{"compound": "monoclinic Br2GeI2Pb", "space_group": "No. 10", "system": "nanosheet, 3 ML", "method": "rVV10", "computed direct gap Eg,dir [eV]": 1.940}